Calculated properties

Q: What does ωB97X-D3(BJ) give for gaseous MgMe(NH2) (name: amido(methyl)magnesium)?
A: The zero-point energy is 1.592 eV, the lowest harmonic wavenumber is 41 cm-1 and the highest harmonic wavenumber is 3660 cm-1.

Task: estimate the ωB97X-D3(BJ) result for gaseous Ge(hmds)⁺ (singlet, cation of: (bis(trimethylsilyl)amido)germanium).
Answer: zero-point energy 6.253 eV

Q: What does ωB97X-D3(BJ) give for gaseous S3 (name: trisulfur)?
A: The zero-point energy is 0.096 eV.

Q: What does ωB97X-D3(BJ) give for gaseous ZnCl2(NMe3)⁻ (doublet, anion of: dichloro(trimethylamine)zinc)?
A: The zero-point energy is 3.401 eV.

Q: What does ωB97X-D3(BJ) give for gaseous CF3CF2CHF2⁻ (doublet, much stretched, anion of: 1,1,1,2,2,3,3-heptafluoropropane) (remark: the ion is at best metastable)?
A: The zero-point energy is 1.243 eV.

Task: estimate the ωB97X-D3(BJ) result for gaseous MoO2(Me-amd)2⁺ (doublet, cation of: bis(N,N'-dimethylacetamidinato)dioxomolybdenum).
Answer: zero-point energy 7.391 eV

Q: What does ωB97X-D3(BJ) give for gaseous InI3⁻ (doublet, anion of: indium triiodide)?
A: The zero-point energy is 0.041 eV.

Task: estimate the ωB97X-D3(BJ) result for gaseous Ru(CO)2(PMe3)⁺ (doublet, cation of: dicarbonyl(trimethylphosphine)ruthenium).
Answer: zero-point energy 3.604 eV